{"compound": "hexagonal lanthana", "system": "Si_{La}–N_{O}, 0 charge state, on the oxygen site with 4 lanthanum neighbors between 2.37 and 2.45 Å", "method": "r2SCAN", "remark": "such values missed their lab check, which had only other elements", "initial-state La 3d core-level binding energy shift relative to the pristine crystal for an atom 2.8 Å from the defect center [eV]": -0.06, "average change in lanthanum 3d binding energy from its perfect-crystal value for 2 atoms 3.1 Å from the defect center (initial-state approximation) [eV]": 0.01, "average change in lanthanum 3d binding energy from its perfect-crystal value for 2 atoms 3.8 Å from the defect center (initial-state approximation) [eV]": 0.04, "initial-state La 3d core-level binding energy shift relative to the pristine crystal for an atom 4.0 Å from the defect center [eV]": 0.11, "average change in lanthanum 3d binding energy from its perfect-crystal value for 2 atoms 5.7 Å from the defect center (initial-state approximation) [eV]": -0.36}